Calculated properties

1. Zr₃AsTe₃ (P2₁/m, no. 11): r2SCAN+rVV10 formation energy from the elements -1.14 eV atom⁻¹